Calculated properties

1. Si, complex formed by the Si self-interstitial and a substitutional Bi dopant (Si$_{i}$–Bi$_{Si}$), M$_{tot}$ = 0 μ_B at q = +3, M$_{tot}$ = 1 μ_B at q = +2: DFT-HSE06 (remark: one charge is never the lowest (negative U); the pair isn't bound at some charges) trap level E$_t$ − E$_v$ (2+/3+) 0.33 eV, trap depth E$_c$ − E$_t$ (2+/3+) 0.81 eV
2. Ge, substitutional I dopant (I$_{Ge}$): r²SCAN with HSE06 band edges (remark: an unsure finite-size correction; spin-orbit coupling matters here, and is left out; a charge may not be stable; this method missed its lab check) trap level E$_t$ − E$_v$ (1−/0) 0.74 eV, trap depth E$_c$ − E$_t$ (1−/0) 0.02 eV
3. monoclinic ZrO$_2$ (No. 14), Ta interstitial (Ta$_{i}$): G₀W₀@r²SCAN + r²SCAN relaxation energies (remark: a lower state may be missing; spin-orbit coupling matters here, and is left out; less sure for a partly filled d or f shell; a charge may not be stable; the host's gap may be too narrow; not converged with the cell's size; not checked against measurements) trap level E$_t$ − E$_v$ (1+/2+) 4.04 eV
4. As_Se in free-standing monolayer 1T-HfSe$_2$: dielectric-dependent range-separated hybrid r²SCAN (remark: depends on the cell's size; a charge is only barely stable; such values missed their lab check) trap level E$_t$ − E$_v$ (1+/2+) 0.02 eV, trap depth E$_c$ − E$_t$ (1+/2+) 2.03 eV, (+2/+1) transition level referenced to vacuum -6.47 eV
5. monoclinic Ga$_2$O$_3$, complex formed by Si at the Ga position and Ca at the Ga position (Si$_{Ga}$–Ca$_{Ga}$), energetically preferred configuration in each charge state: HSEsol (remark: not checked against measurements) trap level E$_t$ − E$_v$ (0/1+) 0.43 eV, d(E$_T$ − E$_V$)/dp, +1/0 level -3 meV/GPa, pressure derivative of the (+1/0) level depth below the conduction-band minimum 47 meV/GPa
6. InP, Pd at the In position (Pd$_{In}$), energetically preferred configuration in each charge state: DFT-HSE06 (remark: the same atoms are lower as another defect; the spin is unsure) trap level E$_t$ − E$_v$ (0/1+) 0.08 eV, d(E$_T$ − E$_V$)/dp, +1/0 level 0 meV/GPa, pressure derivative of the (+1/0) level depth below the conduction-band minimum 88 meV/GPa
7. diamond (C), complex formed by the C self-interstitial and a substitutional Ge dopant (C$_{i}$–Ge$_{C}$), energetically preferred configuration in each charge state: DFT-HSE06 (remark: the spin is unsure) trap level E$_t$ − E$_v$ (1−/0) 3.04 eV, d(E$_T$ − E$_V$)/dp, 0/-1 level 0 meV/GPa, pressure derivative of the (0/-1) level depth below the conduction-band minimum 6 meV/GPa
8. wurtzite AlN (P63mc), C on N's site next to S on N's site, in its lowest form at each charge: DFT-r2SCAN (remark: the pair may not be bound; one charge would lose its carrier to a band; not checked against measurements) trap level E$_t$ − E$_v$ (1+/2+) -0.27 eV, d(E$_T$ − E$_V$)/dp, +2/+1 level 9 meV/GPa, pressure derivative of the (+2/+1) level depth below the conduction-band minimum 33 meV/GPa
9. Co atom dissolved interstitially in amorphous Ta$_3$N$_5$, ensemble mean over amorphous models, lowest-energy site in each: DFT-r2SCAN (remark: not checked against measurements; a learned potential made the glass) trap level E$_t$ − E$_v$ (2+/3+) 0.59 eV, trap level E$_t$ − E$_v$ (1+/2+) 1.21 eV
10. C-type Y$_2$O$_3$, F at the O position (F$_{O}$), M$_{tot}$ = 0 μ_B at q = +1, M$_{tot}$ = 1 μ_B at q = 0: HISS (remark: this method missed its lab check) trap level E$_t$ − E$_v$ (0/1+) 5.78 eV, trap depth E$_c$ − E$_t$ (0/1+) 0.64 eV
11. alpha-quartz GeO2 (P3121), interstitial Mo: DFT-HSE06 (remark: a lower state may be missing; less sure for a partly filled d or f shell; a charge may not be stable; an unsure finite-size correction; the carriers may be the host's own; the host's gap may be too narrow; this method missed its lab check) trap level E$_t$ − E$_v$ (5+/6+) 0.16 eV
12. zircon-type HfSiO$_4$, N at the O position (N$_{O}$), M$_{tot}$ = 1 μ_B at q = 0, M$_{tot}$ = 0 μ_B at q = -1: DFT-r2SCAN (remark: this method missed its lab check) trap level E$_t$ − E$_v$ (1−/0) 1.81 eV, trap depth E$_c$ − E$_t$ (1−/0) 4.19 eV